AsP5 (Cm), nanosheet, layer number N = 1 by LDA (remark: doubtful) -> ionization potential 5.2 eV
In3MnS8Zn2 (R-3m) by HSE06 -> theoretical band gap 0.0 eV
CrN (I4/mmm), Mn substituting for Cr, 1 in 16 by M11 -> net spin moment of the cell 1 μB, largest spin moment on one atom 3.905 μB
6H-BaO3Ru, barium-site lutetium (site 2 of 2), 1 of 6 replaced by PBEsol -> density of states within about 0.4 eV of the Fermi level 0.655 states/eV per atom
AgSnTe3Y(100) surface (P2_1/m), 8.5 Å thick film by PET-OMAD-S (machine-learned potential) -> surface energy 0.4 J/m²
Al3Ti2, (100)-oriented film, ~8 Å slab cut parallel to {110} of the cubic parent structure, with Mg occupying the outermost Al sites by LDA -> density of states within about 0.2 eV of the Fermi level 0.959 states/eV per atom
Hf2CoAu (P21/m), (001) surface, 12.2 Å film by r2SCAN -> mean distance to the nearest neighbour 2.612 Å, distance between the film's outermost nuclei 10.95 Å, shortest distance between two atoms 2.509 Å
Pb4Sn4Se2TeS5 (Immm) by CAM-B3LYP -> theoretical band gap 2.2 eV
CdMg2Se4Zn(11-20) surface (P3m1), 6.3 Å thick film by HSE06 -> theoretical smallest direct gap 3.184 eV
Al3In2PdY3(10-10) surface (P-62m), 12.3 Å thick film by HISS -> density of states within about 0.2 eV of the Fermi level 0.465 states/eV per atom
Cr2Mn (P-3m1) by BLYP (remark: doubtful: it includes the strain energy of another functional's geometry) -> energy of formation 0.1 eV per atom
FO3ScSr2 (P4/nmm), neutral strontium vacancy defect (22-fold site), relative to the pure elements, supercell of 28 atoms by HSE06 (remark: doubtful: it includes the strain energy of another functional's geometry) -> defect formation energy 9.0 eV
Hf3Rh4In (R-3m) by PBEsol -> density of states within about 0.4 eV of the Fermi level 0.709 states/eV per atom
Ge6Ni6Y (P6/mmm) by r²SCAN+rVV10 -> density of states within about 0.4 eV of the Fermi level 0.502 states/eV per atom
Al3RhS6 (R-3) by r²SCAN+D3(BJ)-ATM -> volume 17 Å³ per atom
PtCu3 (Pm-3m), Li substituting for Pt, 1 in 8 by r2SCAN -> substitution energy 0.4 eV